Calculated properties

Crystal; Symmetry; System; Functional; Remark; Result
reaction Ru(Me-amd)(CO)* → Ru(CO)* + Me-amd* on Al/Ru-terminated RuAl(110); -; Me-amd: N,N'-dimethylacetamidinate; RPBE//rev-vdW-DF2; this method puts whole depositions too far uphill; reaction energy (each species adsorbed separately) 0.25 eV
amorphous In-Ga-Zn oxide (In:Ga:Zn = 1:2:1); -; O atom (bonded to 1 In and 2 Ga at 1.83 to 2.24 Å), defect-free, quenched sample 8; LAK on r2SCAN geometries; "such values missed their lab check; a learned potential made the glass"; quadrupole coupling C_Q of ¹⁷O 5.00 MHz
Sn_5 on Si(111):CH3, one CH3 per outermost Si atom; -; lowest-energy flat-lying configuration; r2SCAN+rVV10; "may include a change of the surface itself; the flat form isn't level"; "shortest Sn-Sn distance within the cluster 2.83 Å; shortest distance to a surface H atom 3.19 Å; net Bader charge on the cluster 0.08 e; net Hirshfeld spin moment on the cluster 1.9 μB; adhesion energy against the free cluster frozen in this shape (positive if bound) 0.58 eV"
HCOOH* decomposition to CHOH* and O* on the (111) face of rhodium carrying 1.3 acetylacetonate groups per square nanometer; -; 1.57 nm² cell, acac: acetylacetonate; RPBE//rev-vdW-DF2; not checked against measurements; reaction energy (each species adsorbed separately) 0.28 eV
initially clean Ge(100)-p(2×2) with buckled dimers after adsorption of 4.7 Br atoms per nm²; -; reaction 1/2 Br2(g) → Br(surface), cell area 1.28 nm²; RPBE//r2SCAN+rVV10; r2SCAN+rVV10 missed its lab check on metals; mean reaction energy (from 3.1 per nm² up to this coverage) -1.41 eV
gaseous MoOCl(NEt2); -; name: chloro(diethylamido)oxomolybdenum; G0W0@ωB97X-D3(BJ)//ωB97X-D3(BJ); "not checked against measurements; a ground state's spin is unsure"; binding energy of occupied level 31 (counted from the highest, with levels of like energy grouped) 28.0 eV
initially bare 4H-SiC(11-20) slab + 14.9 Cl nm⁻²; -; removal of one surface atom as SiCl3(g), cell area 1.07 nm²; RPBE//r2SCAN+rVV10; "not checked against measurements; a rebuilt layer, which a real surface needn't reach; an upper bound"; removal energy (at the easiest site found, with any ligands taken from the surface) 3.97 eV
aqueous [WO(C6H6O7)(OH)(H2O)]; -; "distorted octahedral, doublet, ligand bound by 1 alcohol OH and 2 carboxyl O, protonated at carboxyl O and coordinated alcohol O; ligand, in any protonation state: citrate"; B3LYP-D4/C-PCM with no outer waters; -; "shortest bond length from W to the ligand's carboxyl O 1.999 Å; longest bond length from W to the ligand's carboxyl O 2.071 Å; bond length from W to the ligand's alcohol OH 2.341 Å; bond length from W to oxo 1.714 Å; bond length from W to hydroxide 1.940 Å; bond length from W to water 2.110 Å"
wurtzite aluminum nitride; -; substitutional Mn impurity at the Al site, charge 0, spin 2, about C3v symmetry, nucleus: Mn with 4 N at 1.91 to 1.99 Å, part of the defect and with the most spin; HSE06; "transition-metal guests' couplings missed their lab check; the orbital term is left out, and may be large"; "principal ⁵⁵Mn hyperfine value (smallest in size) -69.1 MHz; principal ⁵⁵Mn hyperfine value (middle in size) -69.1 MHz; principal ⁵⁵Mn hyperfine value (largest in size) -165 MHz; core-polarization part of the isotropic ⁵⁵Mn hyperfine coupling -233 MHz"
clean (1-102) facet of α-phase Al2O3; -; ordered monolayer of the phosphonic acid C8H19O3P (R-PO(OH)2 → RPO3H* + H*, R = octyl, H* on a surface anion), surface density 4.11 molecules per nm², 1 in each cell; rev-vdW-DF2; not checked against measurements; "reaction energy per molecule (from the uncoated surface and the gas, negative if favourable) -4.56 eV; reaction energy per area (from the uncoated surface and the gas, negative if favourable) -18.7 eV/nm²"
atomic I adsorbed on Si-terminated C54-TiSi2(111) precovered with 3.9 (Cp) per nm²; -; 1.82 nm² cell; rev-vdW-DF2; "the surface itself rearranges; the layer has a lower arrangement that the search missed"; "shortest bond from adsorbate I to surface Si 2.69 Å; shortest bond from adsorbate I to surface Ti 2.80 Å"
amorphous Al3O3N network; -; reaction Al-N + H2 → Al-H + H-N of one molecule with one Al-N bond, attack at Al bearing 1 O and 3 N, at one 1.92 Å bond selected for a low-energy TS, leaving N attached to 4 Al with its other bonds at 101°, 106° and 133° to this one; r2SCAN+rVV10; "a learned potential made the glass; other bonds change too"; "zero-point correction to the transition-state energy (relative to the free gas and the empty glass) 0.16 eV; zero-point correction to the reaction energy (from the free gas and the empty glass) 0.26 eV"
the reaction SiH3N(CH3)2* → SiH2N(CH3)2* + H* on Ni-terminated δ-Ni2Si(100) (axes b < a < c) precovered with 5.7 Cl per nm²; -; 1.05 nm² cell; harmonic transition-state theory on rev-vdW-DF2; "this method missed its lab check on clean surfaces' barriers; the layer rearranges into a higher form than its reference, and a lower one may exist; it may split as it lands; may be too fast, as any rise to the separated fragments isn't counted"; "log10 of the forward rate constant in s⁻¹ (200 °C) 12.7; log10 of the forward rate constant in s⁻¹ (300 °C) 12.7; log10 of the forward rate constant in s⁻¹ (400 °C) 12.7"
ordered Mg0.5Zn0.5Se; P-4m2; substitutional Ge impurity at the Se site, atomically ordered alloy; r2SCAN+rVV10 with HSE06 band edges; such peaks were too low in GaN; emission peak if radiative (hole capture at charge -1) 1.38 eV
a 4-atom Mn cluster on Ti(0001); -; lowest flat-lying form; PBEsol; "includes a change of the slab's own moment; the program warned about an electronic state; the slab's magnetism may be an artefact; its magnetic state differs between methods"; "shortest Mn-Mn distance within the cluster 2.53 Å; shortest distance to a surface Ti atom 2.31 Å; net Hirshfeld spin moment on the cluster 11.1 μB; adhesion energy against the free cluster frozen in this shape (positive if bound) 11.84 eV"
short-circuited W(110)/ZrO2(001)/W(110) capacitor with a polar Pca2_1 film; -; 8 cation planes thick, bcc W strained to fit the film, abrupt single-domain model, polarization counted from cubic fluorite, with 1/2 O added for each outermost cation at its top interface, polarized toward the top interface; RPBE on r2SCAN+rVV10 geometries; "not checked against measurements; includes any change in the interface's reconstruction"; energy change from the stoichiometric interface (relative to O2 at 0 K, uncorrected) -3.44 eV per O added
freestanding HfO2 membrane with (010) faces and 6 cation layers, derived from the polar oIII polymorph (Pca2_1); -; polar axis c, 2×1 cell, bare, doped with 1 La for Hf and 1 interstitial H per 53 Å² cell, dopants in the middle layers; one-shot HSE06 on r2SCAN+rVV10 orbitals and geometries; not checked against measurements; solution energy (taking up hexagonal La2O3 and H2O and giving off monoclinic HfO2) -0.109 eV per La
palladium silicide (Pd2Si); P-62m; vacancy-mediated Ir diffusion, substitutional on the Pd site, paired with a Pd vacancy, chemical potentials limited by the elemental phases or spontaneous vacancy formation, competing compounds neglected; optB86b-vdW on r2SCAN geometries; "the same calculation in r2SCAN missed its lab check; diffusion in real samples may be far faster"; "activation energy of diffusion with equilibrium vacancies (Pd-rich) 2.87 eV; activation energy of diffusion with equilibrium vacancies (Si-rich) 1.86 eV"
amorphous gallium-zinc oxide (2:1 Ga:Zn); -; "Ga atom (bonded to 4 O; 2.71 Å from the defect) at interstitial H (charge -1; as a hydroxyl; nearest metals Ga at 2.5 Å, Zn at 2.5 Å, Ga at 2.5 Å, Ga at 2.7 Å and Ga at 2.8 Å)"; HSE06 on r2SCAN geometries; "such values missed their lab check; a learned potential made the glass; metals trap two of the electrons"; quadrupole coupling C_Q of ⁷¹Ga -14.5 MHz
gaseous AlCl2(OPh); -; name: dichloro(phenoxo)aluminium; G0W0@ωB97X-D3(BJ)//ωB97X-D3(BJ); not checked against measurements; "binding energy of occupied level 8 (counted from the highest, with levels of like energy grouped) 13.9 eV; binding energy of occupied level 9 (counted from the highest, with levels of like energy grouped) 14.5 eV; binding energy of occupied level 10 (counted from the highest, with levels of like energy grouped) 14.7 eV; binding energy of occupied level 11 (counted from the highest, with levels of like energy grouped) 14.8 eV; binding energy of occupied level 12 (counted from the highest, with levels of like energy grouped) 15.3 eV; binding energy of occupied level 13 (counted from the highest, with levels of like energy grouped) 15.8 eV"
zirconium carbide (ZrC); Fm-3m; substitutional W impurity at the Zr site; PBEsol on r2SCAN geometries; not checked against measurements; solution energy (against bulk W and bulk Zr) 1.57 eV
amorphous SnO2; -; reaction Sn-O + H2O → Sn-OH + H-O of one molecule with one Sn-O bond, at one 2.22 Å bond picked as typical, with the attacked Sn bonded to 7 O, and the leaving O to 3 Sn at angles of 113° and 139° to the bond; r2SCAN+rVV10; "a learned potential made the glass; other bonds change too"; zero-point correction to the energy of the molecule beside the bond before it reacts (relative to the free gas and the empty glass) 0.13 eV
Mo(CH2CHCH2)Cp(CO)2 adsorbed on Mo(321) precovered with 6.6 CO per nm²; -; A = 1.67 nm²; rev-vdW-DF2; "this method missed its lab check on clean surfaces; an adsorbate's ring lies on the surface, and has nearly left its metal"; adsorption energy (negative if bound) -3.73 eV
intermediate species formed as Pt(OH)F5 and H2O undergo gas-phase protonolysis to Pt(OH)2F4 and HF; -; triplet, whose only reacting bonds are the old Pt-F and the new H-F; PBE0-D3(BJ)//ωB97X-D3(BJ); "not checked against measurements; strong spin-orbit coupling is left out"; enthalpy at 298 K relative to the separated reactants 35.0 kJ/mol
gas-phase conversion of IrCl(CO)3 to Ir(SiHCl2)(CO)3 via silylation by SiH2Cl2 with release of HCl; -; -; transition-state theory with Eckart tunneling on CCSD(T)//ωB97X-D3(BJ); "not checked against measurements; its basis overbinds saddles with such heavy atoms, so the barrier is probably too low"; "log10 of the rate constant in cm³ molecule⁻¹ s⁻¹ (100 °C, high-pressure limit) -22.1; log10 of the rate constant in cm³ molecule⁻¹ s⁻¹ (200 °C, high-pressure limit) -20.6; log10 of the rate constant in cm³ molecule⁻¹ s⁻¹ (300 °C, high-pressure limit) -19.6; log10 of the rate constant in cm³ molecule⁻¹ s⁻¹ (400 °C, high-pressure limit) -18.8"
P at the Σ19 (331)[1-10] symmetric tilt grain boundary in fcc Cu; -; one solute atom per 1.11 nm²; r²SCAN; not checked against measurements; free-surface segregation energy from a substitutional site in bulk Cu (negative if bound) (solute at its most stable site on either fracture surface) -1.42 eV
clean GaN(10-10) surface; -; ordered monolayer of the phosphonic acid C11H23O3P (R-PO(OH)2 → RPO3H* + H*, R = undec-10-enyl, H* on a surface anion), surface density 2.43 molecules per nm², 2 in each cell; rev-vdW-DF2; "this kind of calculation missed its lab check; protons moved, so the layer isn't quite the equation's product"; monolayer thickness (from the uncoated surface's top atom to the molecules', not counting H) 8.5 Å
β-Si3N4(0001) functionalized with NH2 at 6.0/nm² and NH at 6.0/nm²; -; band of the Si-N stretch of NH2 bonded to Si (3 modes per cell) at the reacting site before the step N-H* + SiPh(OMe)3 → N-SiPh(OMe)2* + MeOH, simulation cell of 1.5 nm²; rev-vdW-DF2; such values missed their lab check in r2SCAN+rVV10; harmonic wavenumber (intensity-weighted mean) 810 cm-1
ordered Hf0.5Zr0.5O2; Pc; complex of a substitutional Ga impurity at the Hf site and a substitutional Al impurity at the Zr site, polar orthorhombic phase, Hf and Zr in alternate (001) planes, charge -1, spin 1/2, about C1 symmetry, nucleus: Al with 6 O at 1.92 to 2.00 Å, part of the defect, 1.95 Å from the atom with the most spin; DD-PBE0 on HSE06 geometries; "this charge is never the stable one; the isotropic part lacks core polarization"; "isotropic ²⁷Al hyperfine coupling a -24.1 MHz; axial ²⁷Al hyperfine coupling b (A∥ = a + 2b) 1.03 MHz"
La,P-codoped polar orthorhombic Hf0.5Zr0.5O2 (Pca2₁) with 3.12% La and 3.12% P on the cation sites; -; zero stress, one Hf15Zr15LaPO64 special quasirandom structure (SQS); r2SCAN+rVV10; -; "mean Bader charge of La 2.15 e; mean Bader charge of Hf 2.73 e; mean Bader charge of Zr 2.69 e; mean Bader charge of P 3.84 e; mean Bader charge of O -1.36 e"
gas-phase protolysis Mo((CH3)3CN)2Cl2 + CH3OH → Mo((CH3)3CN)2(CH3O)Cl + HCl; -; -; ωB97X-D3(BJ); -; "reaction entropy at 298 K and 1 bar -13.5 J/(mol K); zero-point contribution to the reaction enthalpy -10.8 kJ/mol"
F_O in amorphous In-Ga-Zn-O (In:Ga:Zn = 1:1:2); -; mean across sites; DD-PBE0 + transition-state theory with r2SCAN prefactors; "a learned potential made the glass; not checked against measurements; a lower hop is often missed; one hop doesn't show how mobile it is"; "log10 of the lowest-barrier hop's rate per second (charge +1, F moves to another place, at 100 °C) -9.2; log10 of the lowest-barrier hop's rate per second (charge +1, F moves to another place, at 250 °C) -2.8; log10 of the lowest-barrier hop's rate per second (charge +1, F moves to another place, at 400 °C) 0.8"